First-principles data

Within r2SCAN-D4//PBE0-D3(BJ), the gas-phase reaction BMe2(iPr) → BHMe2 + propene (remark: not checked against measurements) is found to have a molar enthalpy of reaction, Δ_rH_m, at 298 K of 123.9 kJ/mol.